Computed values

Formula, Space group, System, Functional, Result
LuCu5S4, P-1, no spin, DFT (PBE), atomic volume 16.9 A^3/atom
GaGd₂Ir₃, "R3̄m, no. 166", -, r2SCAN meta-GGA, volumetric mass density 14.75 g/cm³; energy above the convex hull of competing phases 5 meV/atom; atomisation energy per atom 6.23 eV per atom; N(EF) 0.50 per eV per atom
GePtTh, "I4₁md, no. 109", -, r2SCAN meta-GGA, atomic volume 22.1 A^3/atom
CrNaO₄Tc, "Cm, no. 8", -, r2SCAN+U, atomic volume 12.2 A^3/atom